DFT results

When NaAlSi2O6 jadeite is calculated with r2SCAN meta-GGA, the high-frequency relative permittivity is 2.73, the lattice contribution to the static dielectric constant is 4.34, the refractive index n is 1.65, the Δn is 0.015, the normal-incidence reflectance below the band gap is 0.060 and the electronic polarizability α_e is 8.78 Å³ per formula unit. In experiments on it, the refractive index is 1.66 (jadeite, at 589 nm, mean index) and the size of the birefringence is 0.013 (jadeite, at 589 nm).
When Sr3Al3TaSi2O14 in P321 is calculated with HSE06 hybrid DFT, the high-frequency relative permittivity is 2.94, the refractive index n is 1.71, the Δn is 0.023, the normal-incidence reflectance below the band gap is 0.069 and the electronic polarizability α_e is 27.6 Å³ per formula unit.
We ran r2SCAN and r2SCAN+rVV10 on CuGa5Te8 in C2 and found that its high-frequency relative permittivity is 10.5, its lattice contribution to the static dielectric constant is 2.57, its refractive index n is 3.25, its Δn is 0.054, its normal-incidence reflectance below the band gap is 0.280 and its electronic polarizability α_e is 75.6 Å³ per formula unit.
When MnSe3O9 in Cc, #9 is calculated with HSE06 hybrid DFT, the high-frequency relative permittivity is 2.92, the refractive index n is 1.71, the Δn is 0.050, the normal-incidence reflectance below the band gap is 0.068 and the electronic polarizability α_e is 19.1 Å³ per formula unit.
When K2Ca4USi4O16 in P-1 is calculated with r2SCAN meta-GGA, the high-frequency relative permittivity is 2.85, the lattice contribution to the static dielectric constant is 5.93, the refractive index n is 1.69, the Δn is 0.057, the normal-incidence reflectance below the band gap is 0.066 and the electronic polarizability α_e is 35.7 Å³ per formula unit.
When LiMnF4·H2O in Pnma, #62 is calculated with HSE06 hybrid DFT, the high-frequency relative permittivity is 2.30, the refractive index n is 1.52, the Δn is 0.036, the normal-incidence reflectance below the band gap is 0.042 and the electronic polarizability α_e is 6.37 Å³ per formula unit.
When Ba3OSe2 in C2/c is calculated with HSE06 hybrid DFT, the high-frequency relative permittivity is 4.35, the refractive index n is 2.08, the Δn is 0.029, the normal-incidence reflectance below the band gap is 0.124 and the electronic polarizability α_e is 24.5 Å³ per formula unit.
We ran r2SCAN meta-GGA on huntite-type HoAl3(BO3)4 and found that its high-frequency relative permittivity is 3.08, its lattice contribution to the static dielectric constant is 7.03, its refractive index n is 1.75, its Δn is 0.073, its normal-incidence reflectance below the band gap is 0.075 and its electronic polarizability α_e is 17.5 Å³ per formula unit.
When Ag2BeSnSe4 in I-4, #82 is calculated with r2SCAN and r2SCAN+rVV10, the high-frequency relative permittivity is 8.28, the lattice contribution to the static dielectric constant is 2.68, the refractive index n is 2.88, the Δn is 0.002, the normal-incidence reflectance below the band gap is 0.234 and the electronic polarizability α_e is 32.6 Å³ per formula unit.
We ran r2SCAN meta-GGA on BiInO3 in Pna21, #33 and found that its high-frequency relative permittivity is 5.44, its lattice contribution to the static dielectric constant is 39.2, its refractive index n is 2.33, its Δn is 0.092, its normal-incidence reflectance below the band gap is 0.160 and its electronic polarizability α_e is 10.1 Å³ per formula unit.
We ran HSE06 hybrid DFT on Bi3Zn2Ta3O14 in R-3m, #166 and found that its high-frequency relative permittivity is 5.47, its refractive index n is 2.34, its Δn is 0.076, its normal-incidence reflectance below the band gap is 0.161 and its electronic polarizability α_e is 40.4 Å³ per formula unit.
When GaMoO3 in C2/c, #15 is calculated with r2SCAN+U and HSE06, the high-frequency relative permittivity is 4.12, the lattice contribution to the static dielectric constant is 4.18, the refractive index n is 2.03, the Δn is 0.120, the normal-incidence reflectance below the band gap is 0.116 and the electronic polarizability α_e is 7.91 Å³ per formula unit.
We ran r2SCAN+U and HSE06 on CsTiP2O7 in P21/c, #14 and found that its high-frequency relative permittivity is 2.75, its lattice contribution to the static dielectric constant is 4.59, its refractive index n is 1.66, its Δn is 0.046, its normal-incidence reflectance below the band gap is 0.061 and its electronic polarizability α_e is 14.3 Å³ per formula unit.
When SrMgNiF6 in P-31c, #163 is calculated with HSE06 hybrid DFT, the high-frequency relative permittivity is 2.04, the refractive index n is 1.43, the Δn is 0.010, the normal-incidence reflectance below the band gap is 0.031 and the electronic polarizability α_e is 7.62 Å³ per formula unit.
When ZnFeP2O7 in P-1 is calculated with HSE06 hybrid DFT, the high-frequency relative permittivity is 2.94, the refractive index n is 1.71, the Δn is 0.033, the normal-incidence reflectance below the band gap is 0.069 and the electronic polarizability α_e is 11.4 Å³ per formula unit.
When Y4TiO4Se4 in C2/m, #12 is calculated with r2SCAN meta-GGA (remark: has imaginary modes), the high-frequency relative permittivity is 7.72, the refractive index n is 2.78, the Δn is 0.882, the normal-incidence reflectance below the band gap is 0.222, the electronic polarizability α_e is 41.0 Å³ per formula unit and the highest polar LO phonon frequency is 640 cm-1.